Calculated properties

Task: estimate the rev-vdW-DF2 result for the elementary step SiFN(CH3)2* → SiN(CH3)2* + F* at the Si/Ti-terminated (0001) surface of Ti5Si3 (remark: not checked against measurements; the program warned about an electronic state).
Answer: reaction energy with each species adsorbed separately -0.72 eV

Q: What does RPBE//r2SCAN+rVV10 give for the etch step *RuO3 + *O → RuO4(g) (the Ru is an adatom, and takes O from the terrace) on Ru(0001) at a terrace loading of 4.0 O/nm² (periodic surface cell, 1.01 nm² in area) (remark: not checked against measurements)?
A: The ΔE_reaction (product adsorbed, most stable form found) is 0.59 eV.

Q: What does optB88-vdW//rev-vdW-DF2 give for the reaction Mo(CH3C(CH2)(CH3)N)((CH3)3CN)(N(CH3)2)2* → Mo((CH3)3CN)(N(CH3)2)2* + CH3C(CH2)(CH3)N* on Si-terminated Mo5Si3(110) (remark: this method puts whole depositions too far uphill)?
A: The reaction energy with each species adsorbed separately is -1.23 eV.

Task: estimate the rev-vdW-DF2 result for the reaction CuCl* → Cu* + Cl* on Al/Cu-terminated η2-CuAl(001) (axes b < c < a) (remark: this method puts whole depositions too far uphill).
Answer: reaction energy with each species adsorbed separately 0.21 eV

Task: estimate the RPBE//rev-vdW-DF2 result for the surface reaction CH3CH2OH* → CH3CH2O* + H* over Rh(111) at a Me-amd coverage of 2.5 per nm² (1.57 nm² cell, Me-amd: N,N'-dimethylacetamidinate) (remark: not checked against measurements).
Answer: reaction energy with each species adsorbed separately 0.28 eV

Task: estimate the rev-vdW-DF2 result for the reaction Ti(CH3CH(CH3)O)2* → Ti(CH3CH(CH2)O)(CH3CH(CH3)O)* + H* on Si/Ti-terminated C54-TiSi2(131) (axes a < b < c) (remark: this method puts whole depositions too far uphill).
Answer: reaction energy with each species adsorbed separately 0.29 eV

Q: What does RPBE//r2SCAN+rVV10 give for the etch step *RuF3 + *F → RuF4(g) (the Ru is an adatom, and takes F from the terrace) on RuAl(110) with 9.0 F per nm² on the terrace (periodic surface cell, 1.00 nm² in area) (remark: not checked against measurements; its electronic state is in doubt; other bonds change too; r2SCAN+rVV10's magnetism here may be an artefact; the initial surface has a lower form; the open-shell product is less sure)?
A: The reaction energy including product desorption is 2.82 eV.

Task: estimate the HSE06-D3(BJ)//r2SCAN+rVV10 result for the reaction O-H* + Co(MeCp)2 → O-Co(MeCp)* + MeCpH (first ligand exchange) on silanol-terminated SiO2(101) in the α-cristobalite structure, αOH = 4.9 OH/nm² (single silanols only) (slab model with a 1.63 nm² lateral cell) (remark: not checked against measurements; its electronic state is in doubt).
Answer: reaction energy from separated reactants to separated products 0.31 eV, ΔE_rxn from the separated reactants to the separated products, at the most favourable site found -0.01 eV and desorption energy of the gaseous product -0.14 eV

Task: estimate the rev-vdW-DF2//r2SCAN+rVV10 result for the etch step F2(g) → F (on the site's neighbour Si) + F (on the site's neighbour Si), with the surface's Si-Si and Si-Si parted (the first reaction of F2 near the C-Si back bond of (*Si)2(*SiH)CH; C in place of the reacting Si atom) on Si(100)-(2×1), with one H on each dimer atom (1.18 nm² cell) (remark: not checked against measurements).
Answer: reaction energy ΔEr (product relative to isolated reactants) -5.36 eV

Task: estimate the rev-vdW-DF2//r2SCAN+rVV10 result for the etch step (*N)2SiCl2 + HCl(g) → (*N)SiCl3 + *NH (HCl breaking the Si-N back bond; once the site has reacted with 1 HCl; the site also has a dative bond to *NH2) on β-Si3N4(0001) surface with 6.0 Cl atoms and 6.0 NH groups per nm² (simulation box with 1.50 nm² in-plane area) (remark: not checked against measurements; other bonds change too).
Answer: ΔE_rxn (separated reactants → product, best site found) -1.28 eV

Task: estimate the RPBE//rev-vdW-DF2 result for the reaction BH3* + Cl* → BH2* + HCl* on Ir(111) precovered with 7.8 Cl per nm² (1.03 nm² cell) (remark: not checked against measurements; the layer rearranges into a higher form than its reference, and a lower one may exist; an adsorbed state may be short-lived; the search may have missed a lower arrangement of the layer).
Answer: reaction energy with each species adsorbed separately -0.39 eV

Task: estimate the rev-vdW-DF2//r2SCAN+rVV10 result for the etch step (*C)3SiH + Cl(g) → (*C)3Si• + HCl(g) (Cl• taking H) on (0001) face of 4H-SiC with one hydrogen atom bonded to every surface silicon atom (simulation box with 0.98 nm² in-plane area) (remark: not checked against measurements; on the hexagonally stacked one of this polytype's two terraces; without the halogen atom's spin-orbit coupling).
Answer: reaction energy from separated reactants to separated products -0.69 eV

Q: What does r2SCAN+rVV10//rev-vdW-DF2 give for the reaction AlH2(Me-amd)* → AlH2* + Me-amd* on Al/Cu-terminated θ-CuAl2(101) (Me-amd: N,N'-dimethylacetamidinate) (remark: this method puts whole depositions too far uphill)?
A: The reaction energy with each species adsorbed separately is 0.39 eV.

Q: What does RPBE//r2SCAN+rVV10 give for the reaction O-H* + O-AlMe2* → (O)2AlMe* + CH4 (later ligand exchange; following O-H* + AlMe3 → O-AlMe2* + CH4; the grafted Al is bonded to one O and one OH of the surface) on hydroxylated m-HfO2(-111) surface with 2.3 nm⁻² terminal and 2.3 nm⁻² bridging OH (simulation box cross-sectional area: 1.31 nm2) (remark: not checked against measurements)?
A: The reaction energy to the separated products is -0.11 eV, the reaction energy to the separated products, at the best site found is -0.51 eV, the energy of reaction to the adsorbed products, without desorption is -0.04 eV and the desorption energy of the gas-phase product is -0.07 eV.

Task: estimate the r2SCAN+rVV10 result for the reaction AlMe3 → AlMe2* + Me* (dissociative adsorption) on bare Ge(100)-p(2×2), buckled-dimer reconstruction (slab model with a 1.28 nm² lateral cell) (remark: not checked against measurements).
Answer: ΔE_rxn from the separated reactants to the product -1.83 eV and reaction energy ΔE, separated reactants → product, at the most favorable site found -2.02 eV

Task: estimate the optB88-vdW//rev-vdW-DF2 result for chlorine transfer to the surface (SiCl4* → SiCl3* + Cl*) on Si-terminated NiSi2(111) with an initial Si adatom density of 13.0 nm⁻² (slab area 1.15 × 10⁻¹⁴ cm² per cell) (remark: not checked against measurements; the surface itself rearranges).
Answer: reaction energy with each species adsorbed separately -1.21 eV

Task: estimate the optB88-vdW//rev-vdW-DF2 result for the surface reaction NH3_ads → NH2_ads + H_ads on Mo(110) with 1.8 × 10¹⁴ cm⁻² of preadsorbed CH2CHCHCH2 (slab area 1.12 × 10⁻¹⁴ cm² per cell) (remark: not checked against measurements; the layer has a lower arrangement that the search missed).
Answer: reaction energy with each species adsorbed separately -1.08 eV

Task: estimate the optB88-vdW//rev-vdW-DF2 result for the HF* → F* + H* elementary step on the (112) facet of tetragonal MoSi2 (Si termination, 9.7 F/nm² precoverage) (slab area 1.24 × 10⁻¹⁴ cm² per cell) (remark: not checked against measurements; the surface itself rearranges; may include a further rebuilding of the surface).
Answer: reaction energy with each species adsorbed separately -0.86 eV

Q: What does PBE0-D3(BJ) on r2SCAN+rVV10 geometries give for the reaction Ge-S + NH3 → Ge-NH2 + H-S of one molecule with one Ge-S bond in GeS2 (amorphous) (mean from a sample of 3 typical bonds) (remark: the same calculation in r2SCAN+rVV10 missed its lab check on reaction energies; a learned potential made the glass)?
A: The ΔEr with respect to the isolated gas molecule and the empty glass host (exothermic if < 0) is 0.60 eV.

Q: What does rev-vdW-DF2 on r2SCAN+rVV10 geometries give for the reaction Ta-N + NH3 → Ta-NH2 + H-N of one molecule with one Ta-N bond in Ta3N5 (amorphous) (for cleavage of one 2.2 Å bond chosen for its low transition- and final-state energies, with attack on Ta bound to 6 N and the leaving N bridging 3 Ta at 94° and 172° to the cleaved bond) (remark: the same calculation in r2SCAN+rVV10 missed its lab check on reaction energies; a learned potential made the glass; other bonds change too; the search is unsure in glasses with a metal; the attacked bond doesn't fully break)?
A: The ΔEr with respect to the isolated gas molecule and the empty glass host (exothermic if < 0) is -0.50 eV.

Task: estimate the r2SCAN on r2SCAN+rVV10 geometries result for the reaction Si-C + HCl → Si-Cl + H-C of one molecule with one Si-C bond in amorphous silicon oxycarbide with 9% C and no H (modelled as Si42C10O64) (at one 1.97 Å bond picked for a low transition state, with the attacked Si bonded to 2 O and 2 C, and the leaving C to 4 Si at angles of 84°, 104° and 129° to the bond) (remark: the same calculation in r2SCAN+rVV10 missed its lab check on reaction energies; the glass is a bond-switching model).
Answer: ΔEr with respect to the isolated gas molecule and the empty glass host (exothermic if < 0) 0.53 eV

Task: estimate the rev-vdW-DF2 on r2SCAN+rVV10 geometries result for the reaction Zr-O + HBr → Zr-Br + H-O of one molecule with one Zr-O bond in ZrO2 (amorphous) (min. found across such bonds) (remark: the same calculation in r2SCAN+rVV10 missed its lab check on reaction energies; a learned potential made the glass; the search is unsure in glasses with a metal; the attacked bond doesn't fully break).
Answer: ΔEr with respect to the isolated gas molecule and the empty glass host (exothermic if < 0) -0.26 eV

Q: What does optB88-vdW//rev-vdW-DF2 give for the reaction Hf(N(CH3)2)(NH3)(Cp)* → Hf(N(CH3)2)(Cp)* + NH3* on Hf/N-terminated HfN(100) (remark: this method puts whole depositions too far uphill)?
A: The reaction energy with each species adsorbed separately is -0.93 eV.

Q: What does r2SCAN+rVV10//rev-vdW-DF2 give for the reaction AlH(Cp)* → Al(Cp)* + H* on Al-terminated NiAl(100) (remark: this method puts whole depositions too far uphill; an adsorbate's ring lies on the surface, and has nearly left its metal)?
A: The reaction energy with each species adsorbed separately is 0.11 eV.